Computed values

r²SCAN molecular dynamics predicts that the recoil ejection of Si from the surface of H-passivated Si(111) (one H per top-layer Si) (kick along the outward normal to the Si atom, which has 4 Si-Si bonds to the surface and lies 2.26 Å below the highest atom, 1.15 nm² cell at 0 K, one trajectory after a recoil of 13.28 eV) has a kinetic energy of the Si along the normal (at 5.74 fs) of 12.02 eV, a kinetic energy of the Si along the normal (at 11.88 fs) of 10.29 eV, a kinetic energy of the Si along the normal (at 17.35 fs) of 9.23 eV, a kinetic energy of the Si along the normal (at 24.35 fs) of 7.81 eV, a kinetic energy of the Si along the normal (at 30.72 fs) of 6.54 eV and a kinetic energy of the Si along the normal (at 39.22 fs) of 4.93 eV.